First-principles data

Within LDA, hexagonal Al3Bi3N8 (P-6, hexagonal) (15 GPa) is found to have a lattice constant a of 8.001 Å, a lattice constant c of 3.234 Å, a density of 7.595 g/cm³, a mean distance to the nearest neighbour of 1.887 Å and a mean distance from the Bi site to its 4 nearest neighbours of 2.087 Å.